Simulation summary

When LaCu3O4 (No. 223) (external pressure of 4 GPa) is calculated with mBEEF, the density of states within about 0.4 eV of the Fermi level is 0.400 states/eV per atom.

We ran GGA-PBEsol on Sr7In3O2 (No. 65) (under uniaxial strain of +2% in the [100] direction) and found that its density of states within about 0.4 eV of the Fermi level is 0.490 states/eV per atom, its energy relative to the unstrained cell is 1.571 meV/atom and its uniaxial stress, positive in tension is 0.937 GPa.

We ran MS0 on Al8SiCN4S2 (No. 38) (under uniaxial strain of -4.5% in the [100] direction, other dimensions fixed) and found that its density of states within about 0.4 eV of the Fermi level is 0.098 states/eV per atom.

We ran PBEsol+SOC on Ba3Fe2GeO9 (No. 164) (remark: doubtful) and found that its density of states within about 0.4 eV of the Fermi level is 0.232 states/eV per atom.

When C4N5S3 (No. 2) (under uniaxial strain of -2% in the [010] direction) is calculated with r²SCAN+D3(BJ), the density of states within about 0.4 eV of the Fermi level is 0.185 states/eV per atom.

When VMoB2 (No. 9) is calculated with r²SCAN, the density of states within about 0.4 eV of the Fermi level is 0.433 states/eV per atom and the energy relative to the Amm2 order is 15.83 meV/atom.

We ran r²SCAN on Co2O (No. 58) and found that its density of states within about 0.4 eV of the Fermi level is 0.772 states/eV per atom, its spin polarisation near the Fermi level is -82.62 % and its largest spin moment on one atom is 2.094 μB.

When Sn3NbS3Se5 (No. 156) is calculated with HSE06, the density of states within about 0.4 eV of the Fermi level is 0.129 states/eV per atom.

When Ti2W10Al3Cu (No. 42) (+1.5% biaxial strain parallel to (001)) is calculated with HISS, the density of states within about 0.4 eV of the Fermi level is 0.555 states/eV per atom.

When Cr3MnSe8 (No. 166) ((0001)-plane biaxial strain: -4.5%, cell clamped out of plane) is calculated with r²SCAN-L, the density of states within about 0.4 eV of the Fermi level is 0.473 states/eV per atom, the spin polarisation near the Fermi level is 64.81 % and the largest spin moment on one atom is 2.967 μB.

We ran r²SCAN on TaNiPt (C2/m) (at 3 GPa) (remark: doubtful: the average over energy may be far from the value at the Fermi level itself, and can even change the other way) and found that its density of states within about 0.4 eV of the Fermi level is 0.409 states/eV per atom.

We ran r²SCAN+D3(BJ) on Zr4In2AlGa (No. 65) (+1% biaxial strain parallel to (001)) and found that its density of states within about 0.4 eV of the Fermi level is 0.601 states/eV per atom, its energy relative to the unstrained cell is 2.905 meV/atom and its mean in-plane stress, positive in tension is 2.224 GPa.